Computed values

r2SCAN+rVV10 gives C12H10MnN2O6 (space group C2/c) an average manganese spin moment with its induced spin polarisation included of 5 μB.
r2SCAN meta-GGA predicts that ordered Zr0.5Ti0.5Ta (space group F-43m) has an average titanium spin moment with its induced spin polarisation included of 2.24 μB.
r2SCAN+U predicts that Mn1 O6 Pa1 Ra2 (space group I4/mmm) has an average manganese spin moment with its induced spin polarisation included of 4 μB.
r2SCAN meta-GGA predicts that O6 Rh1 Sr2 Y1 (space group Fm-3m) has an average rhodium spin moment with its induced spin polarisation included of 1.99 μB.
r2SCAN meta-GGA gives F2 Ge2 Mn1 Te2 (space group P-4m2) an average manganese spin moment with its induced spin polarisation included of 4.83 μB.
r2SCAN meta-GGA predicts that Au2 F8 Pd1 (space group P21/c) has an average palladium spin moment with its induced spin polarisation included of 2 μB.
r2SCAN+U gives Bi1 Mg2 Mn1 O6 (space group Cmcm) an average manganese spin moment with its induced spin polarisation included of 2 μB.
r2SCAN meta-GGA predicts that Sr3Mn2TiO9 (space group P-3m1) has an average manganese spin moment with its induced spin polarisation included of 2.93 μB.
r2SCAN meta-GGA predicts that Gd(OH)2Cl (space group P21/m) has an average gadolinium spin moment with its induced spin polarisation included of 7 μB.
r2SCAN+rVV10 gives CsCrP2Se3S4 (space group C2) an average chromium spin moment with its induced spin polarisation included of 3 μB.
r2SCAN meta-GGA predicts that Fe1 Si1 Ta1 (space group P-62m) has an average iron spin moment with its induced spin polarisation included of 1.97 μB.
r2SCAN meta-GGA predicts that Fe1 N2 Sr2 (space group C2/m) has an average iron spin moment with its induced spin polarisation included of 3.2 μB.
r2SCAN meta-GGA gives Mn2 O9 Sr3 Zr1 (space group P-3m1) an average manganese spin moment with its induced spin polarisation included of 2.94 μB.
r2SCAN meta-GGA gives Cl8 Na6 Pd1 (space group Fm-3m) an average palladium spin moment with its induced spin polarisation included of 2 μB.
r2SCAN+U gives Ca1 Mn1 O8 P2 (space group C2/m) an average manganese spin moment with its induced spin polarisation included of 3 μB.